VCr2Ge in Ama2
functional: r2SCAN meta-GGA
log moment slope with log volume: 7.11
hydrostatic bulk modulus: 115 GPa

CaFe6Ge6 in P6/mmm
functional: r2SCAN meta-GGA
log moment slope with log volume: 0.86
hydrostatic bulk modulus: 120 GPa

TiNi5 in Cmmm
functional: r2SCAN meta-GGA
log moment slope with log volume: 3.65
hydrostatic bulk modulus: 209 GPa

MnCo2GaC in P4/mmm
functional: r2SCAN meta-GGA
log moment slope with log volume: 1.84
hydrostatic bulk modulus: 143 GPa

Mo8Cr in I4/mmm
functional: r2SCAN meta-GGA
log moment slope with log volume: 8.36
hydrostatic bulk modulus: 245 GPa

Sc8CoAu2 in C2/m
functional: r2SCAN meta-GGA
log moment slope with log volume: 0.67
hydrostatic bulk modulus: 76.8 GPa

Pd8Pt2Zn in C2/m
functional: r2SCAN meta-GGA
log moment slope with log volume: 16.8
hydrostatic bulk modulus: 193 GPa

Co2PtSi2 in P4/mbm
functional: r2SCAN meta-GGA
log moment slope with log volume: 4.08
hydrostatic bulk modulus: 235 GPa